DFT results

[DFT-PBEsol] Ni2CuAl (P3m1), on the lattice of Ni2CuSn: theoretical band gap = 0.0 eV
[DFT-PBE] Hf2Zr3VN6 (C2), -3% uniaxial strain along [010]: theoretical band gap = 0.0 eV
[DFT-PBE] Li2MgMn3O8 (R-3m) (remark: doubtful): theoretical band gap = 1.0 eV
[DFT (LDA)] MgCdTe2 (I-42d): theoretical band gap = 1.5 eV
[GW (G0W0 from PBE)] TiGeO4 (Cmmm): theoretical band gap = 2.7 eV
[SCAN] IrPt (R-3m): theoretical band gap = 0.0 eV
[HSEsol] Hf3GeO8 (Amm2), on the lattice of Hf3ZrO8: theoretical band gap = 3.3 eV
[r2SCAN+D4] InGa3Se2S2 (P3m1), +1% biaxial strain in the (0001) plane: theoretical band gap = 1.2 eV
[PBE0] InGaAs2 (Cm), +2.4% uniaxial strain along [010]: theoretical band gap = 1.3 eV; vs observed: unstrained Ga0.5In0.5As (alloy, F-43m): band gap 0.81 eV
[AM05] MnFe2Pt3Ni6 (Pmm2), +1.2% biaxial strain in the (100) plane: theoretical band gap = 0.0 eV
[DFT (LDA)] WMoSe3Te (P3m1): theoretical band gap = 0.3 eV
[DFT (r2SCAN)] ReRu (R-3m): theoretical band gap = 0.0 eV
[DFT-PBE] InAlPSb (Pmm2): theoretical band gap = 0.0 eV
[rev-vdW-DF2] In6Sb5N (P31m), -3.6% biaxial strain in (0001), no Poisson relaxation: theoretical band gap = 0.0 eV
[SCAN] B2 RhMn: theoretical band gap = 0.0 eV
[HSE06+SOC] hexagonal boron nitride: theoretical band gap = 4.8 eV; vs observed: band gap 6.4 eV (hexagonal, approximate)